Simulation summary

Calculations on the reaction O-H* + GeCl4 → O-GeCl3* + HCl on non-crystalline SiO$_2$ with 4.1 surface OH groups per square nanometer (1.45 nm² cell, gas at 10 Pa) with transition-state theory on rev-vdW-DF2//r2SCAN+rVV10 (remark: not checked against measurements; one patch of a glass that a learned potential made; the slab has a lower form) yield an E$_a$,des of the gaseous product at 250 °C (Arrhenius) of 0.24 eV and a 250 °C desorption rate constant of the gaseous product, as log10(k/s⁻¹) of 12.9.